First-principles data

rhombohedral Ba3AsPO8 (space group R3m, #160) (+1.5% uniaxial strain along [0001]) was studied in DFT-r2SCAN, where its mean transverse strain equals -0.405 %. trigonal SrNbSbS6 (space group P312, #149) (-1.5% uniaxial strain along [0001]) was studied in DFT (LDA), where its mean transverse strain equals 0.319 %. MnFeCo3Ni3 (space group P4mm) (-1% uniaxial strain along [110]) was studied in DFT-PBEsol, where its mean transverse strain equals 0.235 %. rhombohedral MgZrBi2 intermetallic (space group R-3m, #166) (+1% uniaxial strain along [0001]) was studied in DFT-PBEsol, where its mean transverse strain equals -0.409 %. Within DFT-PBEsol, rhombohedral Hg5SSe4 (space group R3m, #160) (+2% uniaxial strain along [0001]) is found to have a mean transverse strain of -0.627 %. Within DFT-PBE, Sn2CSi (space group P3m1) (+1.2% uniaxial strain along [0001]) is found to have a mean transverse strain of -0.278 %. Within DFT-PBE, h-magnesium monoxide (space group P6_3/mmc, #194) (+0.75% uniaxial strain along [0001]) is found to have a mean transverse strain of -0.188 %. rhombohedral MgScAlO4 (magnesium scandium aluminum oxide) (space group R3m, #160) (-1.6% uniaxial strain along [11-20]) was studied in DFT-PBEsol, where its mean transverse strain equals 0.507 %. Within PBE+D3(BJ), trigonal WMo3S7Se (space group P3m1, #156) (-1.5% uniaxial strain along [1-100]) is found to have a mean transverse strain of 0.272 %. Within DFT-r2SCAN, trigonal AuCuSn2 intermetallic (space group P3m1, #156) (+2% uniaxial strain along [0001]) is found to have a mean transverse strain of -0.530 %. cubic Mo4InSe8 (molybdenum indium selenide) (space group F-43m, #216) (-1.5% uniaxial strain along [110]) was studied in DFT-PBEsol (remark: doubtful: the cells may differ in a second way, such as a distortion that only some of them made, so their differences needn't come from the stated change), where its mean transverse strain equals 0.647 %. tetragonal YSc2InN4 (yttrium scandium indium nitride) (space group I4/mmm, #139) (-1.5% uniaxial strain along [110]) was studied in DFT-PBE, where its mean transverse strain equals 0.338 %. Within DFT-r2SCAN, hexagonal palladium monoselenide (space group P6_3/mmc, #194) (-1% uniaxial strain along [0001]) is found to have a mean transverse strain of 0.383 %. Within r2SCAN+rVV10, hexagonal carborundum (space group P-6m2, #187) (-2% uniaxial strain along [1-100]) is found to have a mean transverse strain of 0.336 %. Within DFT-r2SCAN, hexagonal Ti9Nb intermetallic (space group P-6m2, #187) (+1.5% uniaxial strain along [0001]) is found to have a mean transverse strain of -0.414 %. tetragonal NaYBi6 intermetallic (space group P4/mmm, #123) (+0.75% uniaxial strain along [001]) was studied in DFT-PBEsol, where its mean transverse strain equals -0.335 %.